Simulation summary

| crystal | symmetry | method | remark | energy of mixing ΔE_mix (reference states: Fr₂AgBiCl₆ and Fr₂AgBiBr₆, both in space group Fm-3m) [meV atom⁻¹] |
|---|---|---|---|---|
| Fr₂AgBiBr₂Cl₄ | No. 139 | DFT (PBEsol) | doubtful: the cell and its end members may not have kept one structure | 4.353 |
| Fr₂AgBiBr₅Cl | No. 107 | PBE0-1/3 | doubtful: it includes the strain energy of another functional's geometry | 2.025 |